{"compound": "adsorbate-free Al(111)", "system": "reaction W(CO)6 → W(CO)5* + CO* (dissociative adsorption), 1.10 nm² surface cell", "method": "r²SCAN+rVV10", "W-C distance at the transition state (a bond that the reaction breaks) [Å]": 2.90, "lower bound on the transition state's imaginary frequency [cm-1]": 21}